| Crystal | Case | Functional | Remark | Result |
|---|---|---|---|---|
| H2 adsorbed on Ru(0001) precovered with 2.5 chd per nm² | 1.59 nm² cell, chd: 1,3-cyclohexadiene | optB88-vdW//rev-vdW-DF2 | a rough estimate, and no saddle | energy to press the molecule through the layer, relative to the gas 0.14 eV |
| cation–anion codoped Pca2₁ Hf0.5Zr0.5O2 (Ga on 6.25% of cation sites, F on 3.12% of anion sites) | stress-free, one quasi-random Hf15Zr15Ga2O62F2 cell, uniform polarization reversal with oxygen crossing the cation planes, through Pbcm | LDA | not checked against measurements | switching barrier 132.5 meV per formula unit; energy of the reversed state relative to the start, with the dopants left in place -0.6 meV per formula unit; spontaneous polarization (half the charge switched along c) 69.6 μC/cm² |